DFT results

r2SCAN on HSE06 geometries predicts that N on O's site next to O on N's site in Si2N2O (space group Cmc21) (charge +1, spin 1/2, about C1 symmetry, nucleus: Si with 3 N at 1.66 to 1.70 Å and 1 O at 1.78 Å, 1.66 Å from the atom with the most spin) (remark: the isotropic part lacks core polarization) has an A_iso(²⁹Si) of 39.5 MHz and a ²⁹Si dipolar hyperfine coupling T (A∥ = a_iso + 2T) of -1.36 MHz.
optB88-vdW//rev-vdW-DF2 gives O2* → 2 O* on hfac-precovered Ir(111) (1.9 hfac nm⁻²) (1.61 nm² cell, hfac: hexafluoroacetylacetonate) (remark: not checked against measurements) a reaction energy with each species adsorbed separately of -2.30 eV.
harmonic transition-state theory on RPBE//rev-vdW-DF2 gives bond cleavage in adsorbed CH2CCH2 yielding CH2CCH* + H* on the Mo/Si termination of tetragonal MoSi2(110) a decadic logarithm of the forward rate coefficient in s⁻¹ at 200 °C of 7.7, a decadic logarithm of the forward rate coefficient in s⁻¹ at 300 °C of 8.7, a decadic logarithm of the forward rate coefficient in s⁻¹ at 400 °C of 9.4, a lg(k_rev/s⁻¹) at 300 °C, site-normalised, unit coverages of 9.2 and a log10 of the fraction of gas-phase collisions with the surface that lead to reaction at 300 °C of 0.0.
LAK on r2SCAN geometries predicts that an H atom (neighbours In at 1.87 Å (which has 3 O), In at 2.04 Å (5 O), In at 2.41 Å (4 O); nearest O at 2.75 and 2.86 Å) at an O vacancy holding two H (charge 0; as two H on metals; the missing O was bonded to 4 In; nearest metals In at 2.1 Å, In at 2.2 Å, In at 2.4 Å, In at 2.9 Å and In at 3.9 Å) in amorphous In2O3 (remark: such values missed their lab check, which had only other elements; a learned potential made the glass) has a C_Q (e²qQ/h) of ²H of 0.041 MHz and an asymmetry η_Q of the quadrupole coupling tensor of 0.61.